Task: estimate the SevenNet-0 (machine-learned potential) result for Sr2YS3 (P-3m1).
Answer: shear modulus (Hill average) 29.79 GPa, Young's modulus (Hill average) 75.39 GPa, elastic constant C11 93.06 GPa, elastic constant C12 31.67 GPa, elastic constant C13 38.48 GPa and elastic constant C33 78.57 GPa

Q: What does PET-OMAD-S (machine-learned potential) give for Ba2In5Al3 (P-4m2)?
A: The shear modulus (Hill average) is 10.15 GPa, the Young's modulus (Hill average) is 28.24 GPa, the elastic constant C11 is 58.89 GPa, the elastic constant C12 is 31.91 GPa, the elastic constant C13 is 33.48 GPa and the elastic constant C33 is 76.89 GPa.